Compound; Symmetry; Theory; Total magnetic moment per atom [μ_B/atom]
Li7Hf14N18; C2/m; r2SCAN meta-GGA; 0.0